Calculated properties

Nb4VGa3 (I4/mcm); MACE-MPA-0 (machine-learned potential); enthalpy of formation -0.36 eV/atom
NiAgS4 (P2/c), neutral Ni_Ag center, 24-atom cell; BEEF-vdW; N(E) within ~0.4 eV of EF 0.503 states/eV per atom
RhPd3Ge4 (Pm), neutral V_Pd center (site 3 of 3), 32-atom cell, from the pure elements; rev-vdW-DF2 (remark: doubtful: it includes the strain energy of another functional's geometry); defect formation enthalpy ΔHf 1.37 eV
Zr2TiO6 (P42/mnm), (100) surface, 7.1 Å film; r2SCAN-L; calculated direct gap Eg,dir 2.880 eV
Mn2IrCo2NiGa2 (P-4m2); r2SCAN+rVV10; N(E) within ~0.4 eV of EF 0.409 states/eV per atom; spin polarization near the Fermi level 35.50 %; maximum site-projected spin moment 3.396 μ_B
(001) Rb2CrCl4 surface (I4/mmm), 7.9 Å film; PBEsol; E_surf 0.09 J m-2
(100) Rb2MgHF3 surface (Immm), 8.1 Å film; r2SCAN; EA 0.30 eV
2H-TaSe2 (P6_3/mmc), Sb_Se center, 25% Sb; r2SCAN+D3(BJ); N(E) within ~0.4 eV of EF 0.573 states/eV per atom
alpha-PbO2 (Pbcn), Cr_Pb center, 1 in 8; PBEsol+U; calculated electronic gap between occupied and empty levels 0.000 eV
(11-20) Y2PTe surface (R-3m), 4.1 Å film; HSE06 (remark: doubtful: it includes the strain energy of another functional's geometry); E_surf 1.01 J m-2
beta-H2CoO2, two-dimensional structure, 3 layers; rev-vdW-DF2; work function Φ 2.25 eV
CaPbCu2As2F2 (Imma); LDA (remark: doubtful: it includes the strain energy of another functional's geometry); enthalpy of formation -1.38 eV/atom
SrSnO3 (Imma), P_O center (4-fold site), 4.17% P; r2SCAN; a-axis length 5.796 Å; unit-cell parameter b 8.094 Å; c-axis lattice parameter 5.873 Å; average bond length at the dopant site (2 nearest neighbors) 2.364 Å; relative change in mean atomic volume 3.823 %
HfZr2Se2Te4 (Cm); r2SCAN+D3(BJ); a-axis length 20.32 Å; unit-cell parameter b 3.916 Å; c-axis lattice parameter 6.608 Å; mass per unit volume 6.499 g/cm³; average nearest-neighbor distance 2.765 Å; lattice angle β of the conventional cell 90.41 deg
Co3PtNi2 (I4_1/amd); r2SCAN; incompressibility 224 GPa
(110) ordered Mg1.5Zn0.5In surface (P4/mmm), 8.9 Å film; mTASK; work function Φ 3.47 eV